| formula | case | method | remark | ETS(covered) − ETS(clean), both relative to the gas phase [eV] |
|---|---|---|---|---|
| surface reaction HCOOH* → HCOO* + H* over Ru(0001) at a Me-amd coverage of 3.1 per nm² | 1.59 nm² cell, Me-amd: N,N'-dimethylacetamidinate | r2SCAN+rVV10//rev-vdW-DF2 | the same calculation in rev-vdW-DF2 missed its lab check on clean surfaces' barriers; it binds differently on the clean surface; the clean surface's cell may differ in width; the top lies below the separated reactants or products | 0.01 |
| reaction MoCp(CO)2(NO)* → Mo(CO)2(NO)* + (Cp)* on Mo(321) precovered with 6.6 CO per nm² | surface cell area 1.67 nm² | optB88-vdW//rev-vdW-DF2 | the same calculation in rev-vdW-DF2 missed its lab check on clean surfaces' barriers; the layer rearranges into a higher form than its reference, and a lower one may exist; only an estimate, as no saddle converged; the clean surface's value is doubtful | 3.58 |
| reaction Rh(MeCp)(chd)* → Rh(cyclo[CH2CHCHCHCHCH])(MeCp)* + H* on Rh(211) precovered with 7.9 O per nm² | 1.78 nm² cell, chd: 1,3-cyclohexadiene | optB88-vdW//rev-vdW-DF2 | the same calculation in rev-vdW-DF2 missed its lab check on clean surfaces' barriers; the surface itself rearranges; the layer rearranges into a higher form than its reference, and a lower one may exist; it binds differently on the clean surface; the clean surface's value is doubtful | 2.84 |